Within binary-encounter-Bethe (BEB) theory on Hartree-Fock orbitals with an ωB97M-V threshold, gaseous GaMe(PH3) (name: methyl(phosphine)gallium) (remark: not checked against measurements) is found to have a total cross section for ionization by electron impact at 8 eV of 0.199 Å², a total cross section for ionization by electron impact at 10 eV of 0.879 Å², a total cross section for ionization by electron impact at 12 eV of 1.65 Å², a total cross section for ionization by electron impact at 15 eV of 2.97 Å², a total cross section for ionization by electron impact at 20 eV of 5.80 Å² and a total cross section for ionization by electron impact at 30 eV of 9.17 Å².